crystal & case & method & minimum center–ligand bond length r(Cr–C) [Å] & longest center-to-ligand Cr–C distance [Å] & distance between the central Cr atom and a coordinating O atom [Å] & C-Cr-C bond angle (min.) [deg] & largest C–Cr–C bond angle [deg] & minimum C-Cr-O angle [deg] \\
\hline
gaseous Cr(CO)5(OH2)⁺ & doublet, cation of: aquapentacarbonylchromium & ωB97X-D3(BJ) & 1.978 & 1.991 & 2.115 & 86 & 180 & 90 \\